First-principles data

Vanadium (V, which isn't a vacancy) on Zr's site in monoclinic ZrO2 in P21/c (charge 0, spin 1/2, about C1 symmetry, nucleus: O with 1 V at 1.87 Å and 2 Zr at 2.09 to 2.18 Å, 1.87 Å from the atom with the most spin) was studied in HSE06 hybrid DFT, where its smallest-magnitude principal value of the ¹⁷O hyperfine tensor equals -8.41 MHz, its ¹⁷O HFC principal value A_ii (second largest in magnitude) equals 8.86 MHz, its ¹⁷O principal hyperfine coupling constant (largest in magnitude) equals 12.5 MHz and its core correction A_1c to the ¹⁷O Fermi-contact hyperfine coupling equals 0.74 MHz.